Calculated properties

r²SCAN+rVV10 gives α-quartz SiO2(10-10) with 7.6 vicinal silanols per nm², after replacing 2.3 OH per nm² by F (surface unit cell of 1.31 nm²) (remark: from a provisional projection) a mean F-Si ICOHP (added F bonded to 1 Si) of -9.04 eV and a mean F-Si bond order ICOBI (added F bonded to 1 Si) of 0.67.